Computed values

Within r²SCAN+U, Y2CoGeO6 [P2_1/c, No. 14] is found to have a distance to the next valence band of its spin of 0.03 eV.
La3CoSiS7 [P6_3, No. 173] was studied in r²SCAN, where its distance to the next valence band of its spin equals 0.28 eV.
RaGd2PtO5 [P4/mbm, No. 127] was studied in r²SCAN, where its distance to the next valence band of its spin equals 0.00 eV.
LiCaPuO5 [C2/c, No. 15] was studied in r²SCAN, where its distance to the next valence band of its spin equals 0.20 eV.
Within r²SCAN, Pr2Cu2O5 [Pbam] is found to have a distance to the next valence band of its spin of 0.00 eV.
KAgTcBr6 [P-31c, No. 163] was studied in r²SCAN+rVV10, where its distance to the next valence band of its spin equals 0.00 eV.
Within r²SCAN+U, Ni3PaO6 [R3, No. 146] is found to have a distance to the next valence band of its spin of 0.29 eV.
Within r²SCAN, double perovskite Sr2CaOsO6 is found to have a distance to the next valence band of its spin of 0.00 eV.